DFT results

formula & space group & functional & result \\
\hline
KTaSe$_{3}$ & P6$_{3}$mc & r²SCAN+rVV10 & spin polarisation of the current, negative for the minority spin 0.00 %; root-mean-square Fermi velocity 2.49 10⁵ m/s; lowest plasma frequency of any direction 0.72 eV; resistivity times mean free path 183.8 10⁻¹⁶ Ω m²; resistivity times mean free path, along the best axis 159.8 10⁻¹⁶ Ω m²; resistivity times mean free path, along the worst axis 262.7 10⁻¹⁶ Ω m² \\
Y5SbTe4 & I4/mmm & r2SCAN & spin polarisation of the current, negative for the minority spin 0.00 %; lowest plasma frequency of any direction 1.82 eV; highest plasma frequency of any direction 4.37 eV; resistivity times mean free path 22.1 10⁻¹⁶ Ω m²; resistivity times mean free path, along the best axis 16.3 10⁻¹⁶ Ω m²; resistivity times mean free path, along the worst axis 74.0 10⁻¹⁶ Ω m² \\
Y3Ga3Si & Imm2 & r2SCAN & spin polarisation of the current, negative for the minority spin 32 %; lowest plasma frequency of any direction 2.74 eV; highest plasma frequency of any direction 3.87 eV; resistivity times mean free path 22.2 10⁻¹⁶ Ω m²; resistivity times mean free path, along the best axis 15.7 10⁻¹⁶ Ω m²; resistivity times mean free path, along the worst axis 30.0 10⁻¹⁶ Ω m² \\
TiCu$_{2}$P & I4$_{1}$/amd & r2SCAN & spin polarisation of the current, negative for the minority spin 0.00 %; lowest plasma frequency of any direction 2.71 eV; highest plasma frequency of any direction 3.31 eV; resistivity times mean free path 17.6 10⁻¹⁶ Ω m²; resistivity times mean free path, along the best axis 15.5 10⁻¹⁶ Ω m²; resistivity times mean free path, along the worst axis 24.0 10⁻¹⁶ Ω m² \\